{"formula": "Rb3Ce3MgS8", "sg": "R-3m", "xc": "r2SCAN+rVV10", "saturation magnetisation μ_0M_s [T]": 0.027, "spin polarization of the density of states at the Fermi level [%]": 100}
{"formula": "MnCu2Cs3Br8", "sg": "P-3m1, trigonal", "xc": "r2SCAN+U+rVV10", "saturation magnetisation μ_0M_s [T]": 0.10, "spin polarization of the density of states at the Fermi level [%]": 100}
{"formula": "Sn2La6Ge", "sg": "Amm2, orthorhombic", "xc": "r2SCAN meta-GGA", "saturation magnetisation μ_0M_s [T]": 0.038, "spin polarization of the density of states at the Fermi level [%]": 19}
{"formula": "Ni17Th2", "sg": "P63/mmc, hexagonal", "xc": "r2SCAN meta-GGA", "saturation magnetisation μ_0M_s [T]": 0.36, "spin polarization of the density of states at the Fermi level [%]": -66}
{"formula": "In2PtCo2Sc5", "sg": "P4/mbm, tetragonal", "xc": "r2SCAN meta-GGA", "saturation magnetisation μ_0M_s [T]": 0.041, "spin polarization of the density of states at the Fermi level [%]": -25}
{"formula": "PuAg2F6", "sg": "Immm, orthorhombic", "xc": "r2SCAN+U", "saturation magnetisation μ_0M_s [T]": 0.34}
{"formula": "Fe2Co13", "sg": "P-1", "xc": "r2SCAN meta-GGA", "saturation magnetisation μ_0M_s [T]": 2.08, "spin polarization of the density of states at the Fermi level [%]": -61}
{"formula": "V2GdRb3O8", "sg": "P-3m1, trigonal", "xc": "r2SCAN meta-GGA", "saturation magnetisation μ_0M_s [T]": 0.33}
{"formula": "Heusler MnNi2Ge", "sg": "Fm-3m, cubic", "xc": "r2SCAN meta-GGA", "saturation magnetisation μ_0M_s [T]": 1.06, "spin polarization of the density of states at the Fermi level [%]": -21}
{"formula": "Ga4CaBa3", "sg": "C2/m, monoclinic", "xc": "r2SCAN meta-GGA", "saturation magnetisation μ_0M_s [T]": 0.017, "spin polarization of the density of states at the Fermi level [%]": 14}
{"formula": "RhFeS4", "sg": "P21/c, monoclinic", "xc": "r2SCAN meta-GGA", "saturation magnetisation μ_0M_s [T]": 0.12, "spin polarization of the density of states at the Fermi level [%]": 72}
{"formula": "Ni14MnNb", "sg": "P4/mmm, tetragonal", "xc": "r2SCAN meta-GGA", "saturation magnetisation μ_0M_s [T]": 0.73, "spin polarization of the density of states at the Fermi level [%]": -67}
{"formula": "Am7O12", "sg": "R-3, rhombohedral", "xc": "r2SCAN meta-GGA", "saturation magnetisation μ_0M_s [T]": 1.60, "spin polarization of the density of states at the Fermi level [%]": 100}
{"formula": "CaMn7O12", "sg": "Im-3", "xc": "r2SCAN+U", "saturation magnetisation μ_0M_s [T]": 1.56, "spin polarization of the density of states at the Fermi level [%]": 100}
{"formula": "FeMn2Ta3", "sg": "P4/mmm, tetragonal", "xc": "r2SCAN meta-GGA", "saturation magnetisation μ_0M_s [T]": 0.11, "spin polarization of the density of states at the Fermi level [%]": 63}
{"formula": "Mo6Fe4Ca3O24", "sg": "P-1, triclinic", "xc": "r2SCAN+U", "saturation magnetisation μ_0M_s [T]": 0.30}
{"formula": "RuPuRbO6", "sg": "Imma, orthorhombic", "xc": "r2SCAN meta-GGA", "saturation magnetisation μ_0M_s [T]": 0.16}
{"formula": "La5Si3O", "sg": "I4/mcm, tetragonal", "xc": "r2SCAN meta-GGA", "saturation magnetisation μ_0M_s [T]": 0.051, "spin polarization of the density of states at the Fermi level [%]": 48}
{"formula": "Pt4EuB", "sg": "P6/mmm, hexagonal", "xc": "r2SCAN meta-GGA", "saturation magnetisation μ_0M_s [T]": 0.79, "spin polarization of the density of states at the Fermi level [%]": 64}
{"formula": "Rh5FeMn4", "sg": "P4/mmm, tetragonal", "xc": "r2SCAN meta-GGA", "saturation magnetisation μ_0M_s [T]": 1.82, "spin polarization of the density of states at the Fermi level [%]": 69}
{"formula": "IrCo3Fe", "sg": "C2/m, monoclinic", "xc": "r2SCAN meta-GGA", "saturation magnetisation μ_0M_s [T]": 1.85, "spin polarization of the density of states at the Fermi level [%]": -56}
{"formula": "Sn4V6Hf", "sg": "R-3m, rhombohedral", "xc": "r2SCAN meta-GGA", "saturation magnetisation μ_0M_s [T]": 0.022, "spin polarization of the density of states at the Fermi level [%]": 18}
{"formula": "Al4GaFe15", "sg": "P4/mmm, tetragonal", "xc": "r2SCAN meta-GGA", "saturation magnetisation μ_0M_s [T]": 1.74, "spin polarization of the density of states at the Fermi level [%]": -46}
{"formula": "C14H14CuN4O6", "sg": "P-1, triclinic", "xc": "r2SCAN+rVV10", "saturation magnetisation μ_0M_s [T]": 0.031}